Computed values

Within vdW-DF3-opt2, tetragonal Pb₃Si₅ in I4̄2m is found to have an E_f of 0.39 eV per atom.

HfNb4 in R-3m (on the lattice of TiNb4) was studied in HSE12 (remark: without LO-TO splitting), where its highest Γ-point phonon frequency equals 203 1/cm.

Within DFT (LDA), orthorhombic K₃Na₆AsP₂ in Immm is found to have a harmonic mean of the directional hole effective masses of 0.279 m₀.

cubic ordered Mg₀.₂₅Zn₀.₇₅Te in P4̄3m was studied in DFT-PBEsol, where its E_f equals -0.49 eV per atom.

Within HISS, tetragonal TiWSi in P4/nmm is found to have a V/N of 15.3 Å^3/atom.

Within PBEsol+D3, trigonal RbLiTeBr₆ in P312 (remark: doubtful: it relaxed to a cell whose proportions differ from the given one's by over 8%) is found to have a Debye temperature ΘD from the average sound velocity of 106.3 K.

Within r²SCAN+rVV10, tetragonal ZnCuO₂ in P4/mmm is found to have a density of states N(E) averaged over approximately EF ± 0.4 eV of 0.362 states/eV per atom and a ΔE_mix vs. Fm3̄m ZnO and Fm3̄m CuO of 0.588 meV/atom.

Within DFT-PBEsol, Hf2WAg in P4/mmm is found to have a lowest zone-center optical phonon frequency (negative if imaginary) of 94.15 1/cm, a ρph(300 K) in the ab plane of 24.25 uOhm cm, a c-axis ρe-ph at 300 K of 20.58 uOhm cm, a λe-ph of 0.492 and an electron MFP at 300 K of 5.065 nm.

Within DFT-PBEsol, ScSi2 in I41/amd is found to have a ρλ figure of merit for c-axis transport of 8.805 10⁻¹⁶ Ω m².

chalcopyrite-type CuPN₂ was studied in DFT-PBEsol (remark: doubtful), where its κ_lat ⊥ c at 300 K equals 12.39 W m⁻¹ K⁻¹.

trigonal VTa₄NbC₆ in P3̄m1 was studied in DFT-PBEsol, where its C33 equals 570.2 GPa, its C44 equals 261.4 GPa, its isotropic Poisson ratio (VRH) equals 0.227, its polycrystalline longitudinal elastic wave velocity vl equals 7.165 km/s, its S-wave velocity of the polycrystalline material equals 4.258 km/s and its Debye temperature ΘD from the average sound velocity equals 638.7 K.

Within optB86b-vdW, orthorhombic ScNi₄Pb in Cmmm (cell parameters taken from ScNi₄Ga) is found to have a density of states N(E) averaged over approximately EF ± 0.2 eV of 0.747 states/eV per atom.